Calculated properties

Ga3AlP2As2 (No. 6) (ε_biax = +0.8% in the (001) plane) was studied in DFT (LDA), where its atomic volume equals 21 Å³ per atom.